When a strontium-on-tantalum substitution in 2Ha-tantalum(IV) selenide (1 out of 8) is calculated with optB88-vdW (remark: doubtful: it includes the strain energy of another functional's geometry), the substitution energy is 1.3 eV.
We ran HSE12 on a 2D sheet of Sn2ZnO3 (space group No. 31) (2L) and found that its calculated smallest direct gap is 2.915 eV.
When ordered Ta8Al0.5Ga0.5 (space group No. 12) is calculated with PET-MAD-S 1.6 (machine-learned potential), the bulk modulus is 152 GPa.
We ran hybrid DFT (HSE06) on a strontium-on-niobium substitution in cation-ordered rock-salt trilithium niobate (1 out of 4) and found that its calculated gap between filled and empty levels is 2.830 eV, its net spin moment of the cell is 3 μB and its largest spin moment on one atom is 0.792 μB.
We ran PBEsol+DMFT on a film, in (100) orientation, of Zr2Ni2Sb (around 10 Å in thickness, indices relative to the ordered structure's axes, outermost Ni exchanged for Au) and found that its largest lasting moment of a d shell in the paramagnet is 0.038 μB, its largest instantaneous moment of a d shell is 1.027 μB and its mass enhancement of the quasiparticles is 1.044.
When neutral tellurium on the zinc site (next to 1 Se and 3 Te) in ordered ZnSe0.5Te0.5 (space group No. 160) (28-atom simulation cell) is calculated with DFT (r2SCAN), the calculated widest gap near the Fermi level is 0.859 eV and the calculated gap between filled and empty levels is 0.859 eV. Experiment gives undoped ZnSe0.5Te0.5 (alloy, F-43m) a band gap of 2.12 eV.
When TaNb5As2P4 (space group P1) is calculated with HISS, the calculated gap between filled and empty levels is 0.000 eV.
When a neutral In-on-Zn antisite in ZrCoZnIn (space group F-43m) (32-atom cell, from the pure elements) is calculated with r2SCAN+rVV10, the formation energy is 1.0 eV.
We ran DFT (LDA) on a 2D sheet of molybdenum(IV) telluride (space group No. 187) (2L) and found that its electron effective mass is 0.53 m_e.
When a 2D sheet of Ta2WMoO11 (space group No. 160) (2L) is calculated with HLE17 (remark: doubtful), the ionization potential is 10.9 eV.
When a nickel-on-tin substitution in Cu3Au-type Pt3Sn (1 out of 8) is calculated with LDA (VWN), the density of states within about 0.4 eV of the Fermi level is 0.633 states/eV per atom, the spin polarisation near the Fermi level is -21.23 % and the largest spin moment on one atom is 0.961 μB.
We ran N12-SX on Sb substituting for Se (site 4 of 6) in a sheet of PdZrWSe6 (1 in 18) and found that its density of states within about 0.4 eV of the Fermi level is 0.186 states/eV per atom.
When a neutral iridium-site vacancy in IrCoNi2Al4 (space group No. 166) (32-atom supercell, referenced to the pure elements) is calculated with DFT (r2SCAN), the formation energy is 1.7 eV.
We ran DFT (LDA) on an arsenic-on-tellurium substitution (site 1 of 2) in Mg3Zn3Se4Te2 (space group No. 156) (1 out of 6) (remark: doubtful) and found that its net spin moment of the cell is 0.336 μB and its largest spin moment on one atom is 0.114 μB.
When a (10-10)-oriented surface of D019 Ni3Sn (d_slab = 9.1 Å) is calculated with r2SCAN+rVV10 (remark: doubtful: it includes the strain energy of another functional's geometry), the surface energy is 1.8 J/m2.
When a (100)-oriented surface of WZnAl2 (space group No. 119) (d_slab = 7.4 Å) is calculated with hybrid DFT (HSE06), the calculated band gap is 0.0 eV.